Calculated properties

aluminum nitride (AlN), defect pair of a Sc dopant on an Al site and a Ti dopant on an Al site (ScAl–TiAl), charge 0, spin 1/2, about Cs symmetry, nucleus: Ti with 4 N at 1.96 to 2.04 Å, part of the defect and with the most spin by r2SCAN on HSE06 geometries -> net unpaired spin inside the atomic Voronoi polyhedron 0.789 electrons
HfO2 (Pca21), W on Hf's site, charge -2, spin 1, about C1 symmetry, nucleus: Hf with 7 O at 2.08 to 2.27 Å, 3.78 Å from the atom with the most spin by PBEsol on HSE06 geometries (remark: this charge is never the stable one; the electron may be partly the host's own) -> net unpaired spin inside the atomic Voronoi polyhedron 0.008 electrons